Computed values

Within DFT-r2SCAN, Al2 Co1 Cu1 Ni1 (space group P3m1) is found to have a unit cell dimension a of 3.927 angstrom, a lattice parameter c of 4.848 angstrom, a mass density of 6.030 g/cm^3, an average nearest-neighbor distance of 2.378 angstrom and a shortest nearest-neighbor distance of 2.325 angstrom. Within DFT-r2SCAN, sodium incorporated on the niobium sublattice (Na(Nb)) (5-fold site) in Ba2 Nb5 O9 (space group P4/mmm) (1 in 10) is found to have an average DOS within approximately ±0.4 eV of the Fermi level of 0.139 states/eV per atom. Within HISS, neutral lithium on the iron site (Li(Fe)) in Ac2 Fe1 Li1 O6 (space group Fm-3m) (40-atom cell) (remark: not the ground state) is found to have a calculated E_gap (HOMO-LUMO) of 0.000 eV, a cell spin magnetic moment of 13 μB and a largest atomic spin magnetic moment of 2.826 μB. Within r2SCAN+SOC, aluminum incorporated on the zinc sublattice (Al(Zn)) in Ag1 Ba4 Zn1 (space group P4/mmm) (1 in 4) (remark: doubtful: the average over energy may be far from the value at the Fermi level itself, and can even change the other way) is found to have an average DOS within approximately ±0.4 eV of the Fermi level of 0.980 states/eV per atom. B4NP2As (space group Cm) was studied in DFT (LDA), where its average DOS within approximately ±0.4 eV of the Fermi level equals 0.055 states/eV per atom. Within vdW-DF3-opt2, Al4 Ni1 Sc2 Si2 (space group I4/mmm) is found to have an average DOS within approximately ±0.2 eV of the Fermi level of 0.361 states/eV per atom. Within DFT-PBEsol, Ga5 N1 P4 (space group I-4) is found to have a calculated E_g of 1.4 eV. a Pb4 S1 Se4 Sn1(100) slab (space group I4/m) (9.5 Å film) was studied in N12-SX, where its calculated E_g equals 1.5 eV.